Computed values

crystal; symmetry; system; theory; remark; result
amorphous SiO2 surface model (OH coverage = 4.1 nm⁻²); -; band of the antisymmetric Si-O stretch of O bonded to two Si (one mode per cell) at the reacting site after the step O-SiHCl2* + H2O → O-SiHCl(OH)* + HCl (earlier: SiHCl3 binds at O-H and loses Cl as HCl), slab model with a cell area of 1.5 nm²; DFT-PBEsol; "such values missed their lab check in r2SCAN+rVV10; one small patch, and a learned potential made the glass; the product may have lower forms"; harmonic vibrational frequency 1089 cm^-1
α-N4Si3; P31c; point defect Bi_Si, 6c site, 4 N neighbors, mean distance 1.74 Å, chemical potentials giving the lowest formation energy: Δμ(Bi) = 0 eV, Δμ(Si) = -1.6 eV (elemental references); r2SCAN with HSE06 band edges; "not converged with the cell's size; not checked against measurements"; "formation energy at the VBM for charge state +1 4.58 eV; formation energy at the VBM for charge state -1 8.72 eV; formation energy at the VBM for charge state -2 14.26 eV; defect formation enthalpy with the Fermi energy at midgap 5.66 eV"
aqueous half-reaction [Ru(OH)5(H2O)]⁻ + H⁺ + e⁻ ⇌ [Ru(OH)4(H2O)2]⁻; -; -; ωB97M-V/C-PCM//B3LYP-D4 with no outer waters; the same calculation in ωB97M-V/SMD missed its lab check; standard electrode potential vs SHE 0.38 V
titanium substituted for one aluminum atom 5.5 Å beneath the aluminum-terminated (110) surface of gamma TiAl; -; indexing convention: 4 atoms per unit cell; r2SCAN+rVV10 on rescaled rev-vdW-DF2 geometries; "the same calculation in rev-vdW-DF2 missed its lab check on pure metals; the slab may have a lower magnetic state"; Ti_Al defect formation energy with chemical potentials from solid Ti and solid Al 1.11 eV
electron-induced dipolar dissociation of gaseous GeHF into F⁻ and GeH⁺; -; -; r2SCAN-D4//ωB97X-D3(BJ); not checked against measurements; Eth (thermochemical, 0 K) 9.98 eV
amorphous phase of In-Ga-Zn-O with 10:1:1 cation stoichiometry; -; "O atom (bonded to 4 In; 3.86 Å from the defect) at interstitial H (charge +1; as a hydroxyl; nearest metals In at 2.5 Å, In at 2.6 Å, In at 2.6 Å, In at 2.9 Å and In at 3.1 Å)"; HSE06 on r2SCAN geometries; "such values missed their lab check; a learned potential made the glass"; ¹⁷O NMR quadrupolar coupling parameter C_Q -3.04 MHz
Ce-substituted Pca2₁ Hf0.5Zr0.5O2, 6.25% of cation sites; -; (111) film, -3% biaxial strain, Hf15Zr15Ce2O64 SQS cell, homogeneous polarization switching via the tetragonal phase; DFT-PBEsol; not checked against measurements; "polarization switching barrier 35.5 meV per formula unit; energy difference between the reversed and initial states at fixed dopant positions 12.0 meV per formula unit; ½ΔP on switching, c-axis component 56.8 μC/cm²"
Si(100)(2×1) with two Cl atoms per dimer (one on each Si); -; etch step (*Si)2(*SiCl)Si• + NF3(g) → (*Si)2(*SiCl)SiF + NF2(g) (the dangling bond taking F from NF3), lateral cell size: 1.18 nm²; HSE06-D3(BJ)//r2SCAN+rVV10; its k-points omit Γ, so the gap may be too wide; "calculated thin-slab energy gap before the reaction step, taking surface states into account 1.48 eV; pre-reaction highest occupied energy level of the slab with respect to vacuum -6.32 eV; slab LUMO energy vs. vacuum before the reaction step -4.84 eV; calculated band gap of the thin slab at the transition state, including surface states 1.27 eV; calculated HOMO–LUMO gap of the thin slab after the step (including surface states, any gaseous product removed) 1.95 eV; E_HOMO − E_vac of the slab (after the step, any gaseous product desorbed) -6.61 eV"
the aqueous cleavage of the Si-Si bond of Si(SiH3)(OH)2-SiH3 (a cluster model of silicon) by two HF; -; 3 further explicit waters, etchant at 1 mol/L, its parts already together, associative path; ωB97M-V/C-PCM//B3LYP-D4; this method missed its lab check; "largest free energy barrier at 25 °C measured from the reactants or any preceding minimum 85.1 kJ mol⁻¹; decadic logarithm of the Eyring–Polanyi rate per bond in s⁻¹ at 25 °C with the pre-formed etchant complex at 1 mol dm⁻³ -2.1"
CoSi2; -; A-type step on the (111) surface, fluorite phase, average over 7-coordinate Co atoms (bond cutoff 2.76 Å) on the unreconstructed (112) vicinal surface, steps one trilayer high, 8.7 Å wide terraces capped by a full Si–Co–Si trilayer, edge termination favoured by PBEsol at midpoint chemical potentials, Si-rich by 1 atom per repeat compared with crystal and terraces, with minimum coordination 5 at Si; DFT-PBEsol; -; "outward displacement from the bulk position normal to the vicinal surface 0.02 Å; average bond length change relative to bulk -0.9 %; εd − EF (occupied states only) -2.31 eV"
LaMgRh; Pnma; r2SCAN structure, axes b < a < c; DFT-PBEsol; -; "specific Sharvin conductance, (001) plane 0.198 ×10¹⁵ S/m²; specific Sharvin conductance, (100) plane 0.259 ×10¹⁵ S/m²; specific Sharvin conductance, (010) plane 0.337 ×10¹⁵ S/m²; specific Sharvin conductance, (110) plane 0.321 ×10¹⁵ S/m²; specific Sharvin conductance, (101) plane 0.256 ×10¹⁵ S/m²; specific Sharvin conductance, (011) plane 0.334 ×10¹⁵ S/m²"
Br-covered Si(001)-2×1; -; neutral As atom on Si's site, 2.36 nm² cell; r2SCAN+rVV10; -; "average As–host bond length in the topmost atomic layer 2.45 Å; ⟨d(As–host)⟩ for As in atomic layer 2 2.44 Å; mean length of the As atom's bonds to the host (in the third atomic layer (between the dimer rows)) 2.45 Å; mean length of the As atom's bonds to the host (in the third atomic layer (under a dimer row)) 2.41 Å; mean length of the As atom's bonds to the host (in the fourth atomic layer (between the dimer rows)) 2.45 Å; mean length of the As atom's bonds to the host (in the fourth atomic layer (under a dimer row)) 2.41 Å"
Σ3 (112) symmetric tilt grain boundary about the [1-10] axis in CsCl-type NiAl, with an interstitial O; -; solute coverage 1.24 atoms/nm²; DFT-r2SCAN; not checked against measurements; most-stable-site segregation energy, bulk NiAl same-site reference, negative when bound -1.07 eV
Mo(EtCp)2 adsorbed on Mo(110); -; -; rev-vdW-DF2; -; "total net Bader charge summed over the adsorbate atoms -1.16 e; adsorption-induced work function change at a coverage of one adsorbate per 1.75 nm² -1.07 eV; highest adsorbate normal-mode frequency (harmonic approximation) 3137 cm^-1"
O-covered hcp Ru(10-10), coverage of one O atom per surface cell; -; cleavage plane chosen to leave the surface layer 0.78 Å above the adjacent layer, periodic surface cell of 92 Å²; DFT-r2SCAN; -; average Ru–O bond length between deposited atoms and the substrate 2.02 Å
formation of rearranged Co(OAc)⁻ and neutral OAc by DEA to gaseous Co(OAc)2; -; -; B2GP-PLYP-D3(BJ)//ωB97X-D3(BJ); not checked against measurements; Eth (thermochemical, 0 K) 3.78 eV
amorphous Al2O3 film surface with an areal OH density of 7.2/nm²; -; pinacolborane adsorbed, supercell area 1.11 nm², p_gas = 10 Pa; transition-state theory on rev-vdW-DF2//r2SCAN+rVV10; "not checked against measurements; includes a surface proton's move; one patch of a glass that a learned potential made; the slab has a lower form"; log₁₀ of the equilibrium fractional surface coverage of the undissociated molecule at 250 °C, reactions excluded -4.6
amorphous InGaZnO4; -; "O atom (bonded to 3 Ga; 2.75 Å from the defect) at interstitial H (charge -1; as a hydroxyl; nearest metals Zn at 2.1 Å, Ga at 2.4 Å, In at 2.5 Å, Zn at 2.6 Å and Zn at 2.7 Å)"; HSE06 on r2SCAN geometries; "such values missed their lab check; a learned potential made the glass; metals trap two of the electrons, and in HSE06 such forms are almost never as stable as charge +1; includes a lasting rearrangement of the glass"; ¹⁷O NMR quadrupolar coupling parameter C_Q 4.58 MHz
Ir; Fm-3m; under (111)[-1-12] shear, all other stress components relaxed; DFT-r2SCAN; -; linear-elastic shear modulus 214 GPa
an extra Al atom in amorphous TeO2; -; charge +1, Fermi level at mid-gap, mean over cells' lowest sites; HSE06 on r2SCAN geometries; "not checked against measurements; a learned potential made the glass"; solution energy referenced to the isolated Al atom -8.33 eV
beta-CSi; -; point defect Pt_Si, charge state +2; PBEsol (partly with r2SCAN force constants) + T-matrix; "not checked against measurements; the defect's scattering is probably a little low; a weak resonance can come from the cell's size; from a small supercell, whose images affect the defect strongly"; resonant frequency of phonon–defect scattering 3.2 THz
electron-induced dipolar dissociation of gaseous HfF3(NH3) into F⁻ and HfF2(NH3)⁺; -; -; PBE0-D3(BJ)//ωB97X-D3(BJ); not checked against measurements; Eth (thermochemical, 0 K) 9.30 eV
Cu8Rb3S6; C2/m; r2SCAN-relaxed structure, b < c < a; LAK; -; average Fermi velocity 2.08 ×10⁵ m/s
single Sn atom inserted into an organosilicate glass network (SiCOH) with a 2:3 ratio of methyl groups to Si atoms; -; mean over the most stable site of each cell; PBEsol on r2SCAN geometries; "not checked against measurements; the glass is a bond-switching model"; "transition level ε(2+/1+) measured from the VBM 1.87 eV; transition level ε(1+/0) measured from the VBM 2.51 eV"